compound	space group	case	measured	theory	remark	result
tetragonal Be₄CdTe₅(130)	I-4, #82	-	-	r²SCAN+rVV10	-	surface energy 0.61 J/m2
trigonal As₂Hg	P-3m1, #164	-	-	hybrid DFT (HSE06)	-	calculated least direct gap 1.31 eV
HfCuGe2	P4/nmm	(111) surface	-	DFT (r2SCAN)	-	work function 4.57 eV
Cs2SnAs2Se9	P21	-	Cs2SnAs2Se9 (monoclinic): band gap 1.45 eV	hybrid DFT (HSE06)	-	calculated band gap 1.43 eV
MgC2	P42/mnm	-	density 2.073 g/cm³ (X-ray)	r²SCAN+rVV10	-	density 2.12 g/cm³; energy above competing phases 313 meV/atom; cohesive energy 5.43 eV/atom
monoclinic CuRbTe₃(10-1)	P2₁/c, #14	-	-	r²SCAN+rVV10	-	surface energy 0.26 J/m2
CaBi2	Cmcm	(111) surface	-	r²SCAN+rVV10	perhaps lowered by a distortion	surface energy 0.63 J/m2
orthorhombic CTi₃	Immm, #71	dilute-limit Ca incorporation	-	DFT (r2SCAN)	-	heat of solution of Ca 2.48 eV; heat of solution of Ca at saturation 2.48 eV; change of volume by one atom of Ca 8.8 Å³
Ti18Pt42O	C2/m	no spin	-	DFT (r2SCAN)	-	energy of formation -0.84 eV/atom
Li24Mn3GeCl32	I4/mmm	-	-	r²SCAN+U	-	volume 18.3 Å³/atom
tetragonal Ge₃Ta₅	I4/mcm, #140	-	-	r²SCAN+rVV10	-	volume 16.4 Å³/atom
Ti4BN2	C2/m	(31-1) surface	-	DFT (r2SCAN)	-	work function 3.87 eV